Calculated properties

| Crystal | Symmetry | Case | Theory | Remark | Result |
|---|---|---|---|---|---|
| In₂O₃(111) (bixbyite, clean surface) | - | surface In atom (bonded to 4 O, and to 2 F of the adsorbate; 1.0 Å below the adsorbate-free surface's top heavy atom) beside reacted WF6 (split into F5W (on In and O) and F (on In)), surface coverage 0.56 nm⁻² | r2SCAN on r2SCAN+rVV10 geometries | other products may be lower | Bader effective charge of indium in the ground state 1.97 e; QTAIM charge of In in the presence of the core hole, including the hole's charge 2.42 e |
| Ti₂CN | I4₁/amd, tetragonal | interstitial In diffusion, ordered alloy | r2SCAN meta-GGA | - | Bader charge on In at the saddle point 0.95 e; transition-state indium magnetic moment 0 Bohr magnetons; defect relaxation volume in the saddle-point configuration 30.9 Å3; nearest indium-nitrogen distance at the transition state 1.95 Å; nearest indium-carbon distance at the transition state 1.99 Å; nearest indium-titanium distance at the transition state 2.28 Å |
| ditungsten carbide | P3̄1m, trigonal | interstitial In diffusion | r2SCAN meta-GGA | - | Bader charge on In at the saddle point -0.01 e; transition-state indium magnetic moment 0 Bohr magnetons; defect relaxation volume in the saddle-point configuration 23.3 Å3; nearest indium-tungsten distance at the transition state 2.48 Å; nearest indium-carbon distance at the transition state 2.49 Å |
| pristine (001) facet of C54-type TiSi₂ | - | In atom (bonded to Si of the surface) of reacted InCl3 (split into In (on Si) and 3 × Cl (on Ti)), surface coverage 0.64 nm⁻² | r2SCAN on r2SCAN+rVV10 geometries | the thin slab distorts; the surface is metastable, as it has a lower form; other products may be lower | Bader effective charge of indium in the ground state 0.67 e; QTAIM charge of In in the presence of the core hole, including the hole's charge 0.89 e; adsorbate's uptake of Bader electrons in response to core ionisation (overstates the charge transfer) 0.79 |
| molybdenum monocarbide | P6̄m2, hexagonal | vacancy-mediated migration of In, on the Mo sublattice, in a pair with one Mo vacancy | r2SCAN meta-GGA | - | indium Bader net charge in the minimum-energy state 0.74 e; In magnetic moment in the lowest-energy configuration 0 Bohr magnetons; relaxation volume in the lowest-energy state 0.1 Å3; shortest In-C distance in the lowest-energy state 2.34 Å; shortest In-Mo distance in the lowest-energy state 2.75 Å |
| tungsten mononitride | Pm3̄m, cubic | one excess In atom, kick-out configuration on an W site | r2SCAN meta-GGA | - | In Bader charge 1.31 e; local magnetic moment on In 0 Bohr magnetons; relaxation volume ΔV_rel 13.0 Å3; shortest In-N interatomic distance 2.13 Å |
| palladium silicide | P6̄2m, hexagonal | In(Si) defect, most stable of the symmetry-inequivalent sites | r2SCAN meta-GGA | - | In Bader charge 0.71 e; local magnetic moment on In 0 Bohr magnetons; relaxation volume ΔV_rel 9.6 Å3; shortest In-Pd interatomic distance 2.59 Å |
| tantalum diboride | P6/mmm, hexagonal | vacancy-mediated migration of In, on the Ta sublattice, in a pair with one Ta vacancy | r2SCAN meta-GGA | - | indium Bader net charge in the minimum-energy state 1.31 e; In magnetic moment in the lowest-energy configuration 0 Bohr magnetons; relaxation volume in the lowest-energy state 0.8 Å3; shortest In-B distance in the lowest-energy state 2.34 Å; shortest In-Ta distance in the lowest-energy state 2.97 Å |
| divanadium nitride | P3̄1m, trigonal | Inᵢ defect | r2SCAN meta-GGA | - | In Bader charge -0.78 e; local magnetic moment on In 0 Bohr magnetons; relaxation volume ΔV_rel 24.0 Å3; shortest In-V interatomic distance 2.37 Å |
| titanium monosilicide | Pnma, orthorhombic | interstitial In diffusion, setting with b shortest and a longest | r2SCAN meta-GGA | - | indium Bader net charge in the minimum-energy state -0.54 e; In magnetic moment in the lowest-energy configuration 0 Bohr magnetons; relaxation volume in the lowest-energy state 28.4 Å3; shortest In-Si distance in the lowest-energy state 2.46 Å; shortest In-Ti distance in the lowest-energy state 2.66 Å |
| niobium diboride | P6/mmm, hexagonal | one excess In atom, kick-out configuration on an B site | r2SCAN meta-GGA | - | In Bader charge 0.02 e; local magnetic moment on In 0 Bohr magnetons; relaxation volume ΔV_rel 29.4 Å3; shortest In-B interatomic distance 2.09 Å; shortest In-Nb interatomic distance 2.65 Å |
| indium phosphide | - | N(P)-O(P), charge state +1 | r2SCAN meta-GGA | - | Bader charge on a single In atom at 1.6 Å from the defect centre 0.98 e; q_Bader(In) averaged over 4 atoms 3.1 Å from the defect center 0.97 e; q_Bader(P) averaged over 2 atoms 3.3 Å from the defect center -0.83 e; Bader charge on a single P atom at 3.6 Å from the defect centre -0.82 e; Bader charge on a single In atom at 4.2 Å from the defect centre 1.00 e; Bader charge on a single In atom at 4.3 Å from the defect centre 0.94 e |
| zirconium nitride | Fm3̄m, cubic | one excess In atom, kick-out configuration on an N site | r2SCAN meta-GGA | - | In Bader charge -0.71 e; local magnetic moment on In 0 Bohr magnetons; relaxation volume ΔV_rel 30.8 Å3; shortest In-N interatomic distance 2.03 Å; shortest In-Zr interatomic distance 2.51 Å |
| hydroxylated monoclinic ZrO2(-111), with 2.3 terminal OH, 2.3 bridging OH and 2.3 H2O per nm² | - | In atom (in C2H6In; bonded to 2 C, and to 2 O of the surface) of the adsorbed product of the step O-H* + InMe3 → O-InMe2* + CH4, coverage 0.75 per nm² | r2SCAN on r2SCAN+rVV10 geometries | the product may have lower forms | Bader effective charge of indium in the ground state 1.44 e; QTAIM charge of In in the presence of the core hole, including the hole's charge 1.84 e; adsorbate's uptake of Bader electrons in response to core ionisation (overstates the charge transfer) 0.22 |